Simulation summary

1. gaseous MoSCl⁻, quintet, anion of: chlorosulfidomolybdenum: PBE0-D3(BJ)//ωB97X-D3(BJ) quintet-to-triplet electronic energy change 0.53 eV